hydroxylated m-HfO2(-111) with 2.3 terminal and 2.3 bridging OH groups per nm², reaction O-H* + Si(OEt)4 → O-Si(OEt)3* + EtOH (first ligand exchange), A = 1.31 nm² per surface cell / rev-vdW-DF2//r²SCAN+rVV10 (remark: r2SCAN+rVV10 missed its lab check on barriers; the path ends above the lowest product, and the step's own rise may be far lower) / energetic span of the reaction path, desorption included (largest rise from any state to a later one): 0.77 eV
ligand-exchange pathway from SiHCl2CH3 + Al(CH3)3 to SiHCl(CH3)2 + Al(CH3)2Cl in the gas phase / PBE0-D3(BJ)//ωB97X-D3(BJ) (remark: not checked against measurements) / ΔH_rxn at 298 K: -80.0 kJ/mol
the gas-phase abstraction Co(Me-amd)2 + OH → Co(CH3NC(CH2)NCH3)(Me-amd) + H2O, Me-amd: N,N'-dimethylacetamidinate / PBE0-D3(BJ)//ωB97X-D3(BJ) (remark: the same calculation in ωB97M-V missed its lab check on activation energies) / activation enthalpy at 298 K (from separated reactants, quintet path): -54.9 kJ/mol
an O vacancy in amorphous In-Sn oxide (In:Sn = 1:1), mean over sites, Fermi level at the conduction band minimum, against ½O2 / r2SCAN (remark: a learned potential made the glass; not checked against measurements; some of its traps are shallow in r2SCAN, and may ionise in a larger cell) / E_form, charge state 0: 3.19 eV
monoclinic zirconia [P21/c], substitutional Ga on the Zr site (Ga_Zr), charge +1, spin 1, about C1 symmetry, nucleus: Ga with 5 O at 1.89 to 2.13 Å, part of the defect, 2.13 Å from the atom with the most spin / r²SCAN on HSE06 geometries (remark: a lower, rearranged state exists; the isotropic part lacks core polarization; in a test radical the isotropic part was over 25% off the all-electron value) / isotropic hyperfine parameter a(⁶⁹Ga): -47.8 MHz / dipolar hyperfine coupling T(⁶⁹Ga) (A∥ = A_iso + 2T): 0.59 MHz
the reaction CH3OH* → CH3O* + H* on Mo(110) precovered with 8.0 O per nm², 1.12 nm² cell / rev-vdW-DF2 / oxygen-hydrogen distance in the activated complex (bond being broken): 1.25 Å / TS imaginary mode frequency with a frozen slab (absolute value): 1337 1/cm / Bader charge on the adsorbate in the transition state (net): -0.30 e / ZPVE correction to the forward barrier height: -0.19 eV
breaking of the Hf-O bond in a cluster model of HfO2, Hf(OH)3-OHf(OH)3, by aqueous H2O2 along a pathway that preserves the latter's O-O bond, 3 additional explicit water molecules, 1 M etchant, pathway in which the metal first binds the incoming group / ωB97M-V/C-PCM//B3LYP-D4 (remark: this method missed its lab check; includes the metal's uptake of water; the metal may hold too few waters; forms with a further bridge, which can be much lower, were left out) / G_rel of the product complex (25 °C, reference: infinitely separated reactants): -129.3 kJ/mol
[Ge(OH)6]²⁻(aq) + C9H7NO(aq) ⇌ [Ge(C9H6NO)(OH)5]²⁻(aq) + H2O, ligand, in any protonation state: 8-hydroxyquinolinate / r²SCAN-D4/SMD//B3LYP-D4 with 12 explicit outer waters (remark: not checked against measurements, and ωB97M-V/SMD's mean absolute error on binding constants is 2.5 log units) / log K at 25 °C: 2.8
Ni2Al3 [P-3m1], freestanding [0001]-oriented nanowire, 0.42 nm in diameter,, periodic Al3Ni2 cell of 5 atoms, current parallel to the wire, at 300 K / r2SCAN (remark: not checked against measurements; magnetic here, unlike the bulk, perhaps spuriously; another spin state competes) / ballistic conductance Gb: 2.47 G₀ / ballistic conductance per unit area: 1.38 ×10¹⁵ S/m² / conductance per unit cross section relative to bulk in the ballistic limit: 3.24 / bulk-normalized conductivity (CRTA, same τ as bulk): 2.75 / relative contribution of the higher-conductance spin channel to the ballistic conductance: 59 %
reaction Co(tmeda)(C2H5)Cl* → Co(tmeda)Cl* + C2H5* on Co(0001), tmeda: tetramethylethylenediamine / harmonic transition-state theory on RPBE//rev-vdW-DF2 (remark: the path may rise further; the barrier may be far too high, as the path may not begin at the reactant's lowest pose; only an estimate, as no saddle converged) / log10 k_fwd (s⁻¹) at 200 °C: -5.4 / log10 k_fwd (s⁻¹) at 300 °C: -2.5 / log10 k_fwd (s⁻¹) at 400 °C: -0.4
the reaction Ru(CH2CHCHCH2)(PhEt)* → Ru(cyclo[C(CHCH3)CHCHCHCHCH])(CH2CHCHCH2)* + H* on Ru(0001) precovered with 7.5 H per nm², 1.59 nm² cell, PhEt: ethylbenzene / harmonic transition-state theory on RPBE//rev-vdW-DF2 (remark: a bond is so stretched that an adsorbate may be little more than its pieces; may be too fast, as any rise to the separated fragments isn't counted) / log10 k_fwd (s⁻¹) at 200 °C: 6.1 / log10 k_fwd (s⁻¹) at 300 °C: 7.1 / log10 k_fwd (s⁻¹) at 400 °C: 7.9
SiO2 on Si0.75Ge0.25(001) strained to Si, Si atom (bonded to 3 Si at 2.32 to 2.36 Å and 1 Ge at 2.40 Å; 3.9 Å from the defect's centre; 6.3 Å into the Si0.75Ge0.25 from the interface) at a Ge vacancy (charge 0; 6.3 Å into the Si0.75Ge0.25 from the interface) in a stack / HSE06 ΔSCF (remark: atoms' shifts narrowly missed their lab check; one small model of the interface; the alloy is an ordered stand-in; the frozen core made Si's shifts 12% too large in test molecules) / Si 2p core-level shift (CLS) referenced to the same atom in the defect-free cell: -0.23 eV
the reaction Ni(CH2CHCH2)Cp(g) + 8 HCOOH(g) → Ni(s) + 16 CO(g) + 13 H2(g) / r²SCAN+rVV10//rev-vdW-DF2 (remark: this method missed its lab check, putting depositions too far uphill) / electronic energy of reaction: 20.19 eV / reaction free energy ΔG(T = 200 °C, pi = 1 bar for each gas): 3.73 eV / reaction free energy ΔG(T = 300 °C, pi = 1 bar for each gas): 0.99 eV / reaction free energy ΔG(T = 400 °C, pi = 1 bar for each gas): -1.77 eV
diamond cubic Si [Fd-3m], S on Si's site next to interstitial N, in its lowest form at each charge / DD-r²SCAN / minimum principal component of the elastic dipole tensor for q = 0 (positive = expansive): -0.3 eV / intermediate eigenvalue of the elastic dipole tensor in charge state 0 (positive for lattice expansion): 2.5 eV / largest principal value of the elastic dipole tensor in charge state 0 (positive for lattice expansion): 15.9 eV
H-terminated Ge(100)-(2×1) (one H per dimer atom), Hf atom (bonded to 4 Cl and H) of intact adsorbed HfCl4, adsorbate coverage of 0.78 per nm² / r²SCAN ΔSCF on r²SCAN+rVV10 geometries (remark: not checked against measurements; less sure, as electrons probably drifted into a level that the hole pulls down; less sure for a transition metal in a compound) / EB(Hf 4f7/2) − EB(Hf 4f7/2 of Hf bonded to 4 Cl in gas-phase HfCl4): -2.00 eV / core-hole screening part of the Hf 4f7/2 CLS relative to Hf coordinated to 4 Cl in an isolated HfCl4 molecule: -1.66 eV
amorphous indium gallium zinc oxide with an atomic ratio of In:Ga:Zn = 3:2:1, Ga atom (bonded to 5 O; to 4 O without the defect; 3.76 Å from the defect) at interstitial H (charge -1; as H on metal; nearest metals Zn at 1.7 Å, In at 1.8 Å, In at 2.6 Å, In at 3.3 Å and Ga at 3.7 Å) / HSE06 on r²SCAN geometries (remark: such values missed their lab check; a learned potential made the glass; usually not the lowest form at this charge; the sign means little, as η is near 1) / ⁷¹Ga C_Q: -18.3 MHz
amorphous In-Ga oxide (In:Ga = 1:5), O atom (neighbours Ga at 1.83 Å (which has 4 O), Ga at 1.95 Å (5 O), Ga at 2.00 Å (4 O), In at 2.62 Å (6 O)), defect-free, quenched sample 5, 1 eV broadening, energy scale calibrated to ZnO's measured peak / r²SCAN with half a core hole (remark: not checked against measurements; a learned potential made the glass) / oxygen K-edge photoabsorption cross section at peak 1 of 3: 1.28 Mb / O K-edge XAS intensity at the top of peak 2 of 3 (as a cross section): 0.78 Mb / O K-edge absorption cross section at the 3rd of 3 peaks: 0.72 Mb
ruthenium monosilicide [Pm-3m], vacancy-mediated Nb diffusion, substitutional on the Si site, paired with V_Si / r2SCAN (remark: not checked against measurements; may not be converged with the cell's size) / solute–vacancy binding energy (positive = attractive): 0.30 eV
clean (11-20) surface of the 4H polytype of SiC, S atom (in C2H5S; bonded to C, and to Si of the surface) of reacted EtSH (split into C2H5S (on Si) and H (on C)), adsorbate coverage of 0.93 per nm² / HSE06 ΔSCF on r²SCAN+rVV10 geometries (remark: not checked against measurements; other products may be lower) / ΔBE(S 2p3/2) vs. S bonded to H and C in EtSH(g): -2.20 eV
zircon-type hafnium silicate, La–H defect pair (La_Hf–H_i), charge +2, spin 1, about C1 symmetry, nucleus: H with 1 O at 0.99 Å and 1 La at 2.65 Å, part of the defect, 6.68 Å from the atom with the most spin / HSE06 (remark: the defect's images may have set the spin's place) / isotropic ¹H HFCC a_iso: -0.03 MHz / ¹H anisotropic hyperfine constant b (A∥ = a + 2b): 0.17 MHz / ∫(ρ↑ − ρ↓) dV over the atom's Voronoi cell: 0.000 electrons
wurtzite aluminum nitride [P63mc], substitutional Os on the Al site (Os_Al), spin state with total moment 2 μB for defect charge -1 and 3 μB for defect charge -2 / DD-r²SCAN (remark: a lower electronic state was found; the carrier changes its orbital on the way; such barriers missed their lab check, and real ones can be far lower) / classical electron capture barrier at charge -1 from the configuration coordinate diagram: 0.03 eV / nonradiative electron capture barrier in the Marcus approximation, charge state -1 before capture: 0.06 eV
As vacancy near the Al2O3/In-terminated InAs(001) interface, 8.2 Å into the InAs from interface 2, the lower cation-terminated (001) face of InAs against Al2O3, at a site bonded to 4 In / HSE06 (remark: one site in one model; one charge is only metastable; a charge may be bound only by the small cell; this method missed its lab check; includes rebonding) / vertical charge transition level above the InAs VBM (charge -1 → -2): 1.41 eV / reorganisation energy released in charge state -2 after vertical charge transition from -1: 0.23 eV / vertical charge transition level above the InAs VBM (charge -2 → -1): 1.13 eV / reorganisation energy released in charge state -1 after vertical charge transition from -2: 0.05 eV / ΔQ (-1/-2): 6.7 amu^½ Å
oxygen interstitial near the interface between orthorhombic Hf0.5Zr0.5O2(100) and amorphous SiO2, 0.5 Å inward from interface 2 in amorphous SiO2, bonded to 1 O + 1 Zr at q = 0 and to 1 Hf + 1 Si + 1 Zr at q = -2 / HISS (remark: one site in one model; shallow levels aren't counted; the defect moves or rebonds away from this site) / most stable charge state for EF at the valence band maximum of orthorhombic Hf0.5Zr0.5O2: 0.00 e / stable charge state (EF at CBM of orthorhombic Hf0.5Zr0.5O2): -2 e
amorphous SiO2 with 4.1 OH per nm², reaction O-H* + Ta(NMe2)5 → O-Ta(NMe2)4* + HNMe2 (first ligand exchange), 1.45 nm² cell / HSE06-D3(BJ)//r²SCAN+rVV10 with a ωB97M-V cluster correction (remark: not checked against measurements; one patch of a glass that a learned potential made) / adsorption energy prior to reaction (negative values indicate binding): -1.24 eV / overall reaction energy ΔE (isolated reactants → isolated products): -1.65 eV / pre-desorption reaction energy E_rxn (vs. separated reactants): -2.03 eV / ΔE for desorption of the volatile product: 0.38 eV